At the HSE06 ΔSCF on r²SCAN geometries level, the metal atom (of those within 4 Å) whose 1s level changes most at interstitial H (charge +1) in indium gallium oxide (amorphous, 1 In per 2 Ga) (remark: not checked against measurements; a learned potential made the glass; some sites include a lasting rearrangement of the glass) shows a 1σ spread of the Ga 2p core-level binding-energy shift over 21 sites where that atom is Ga of 0.23 eV.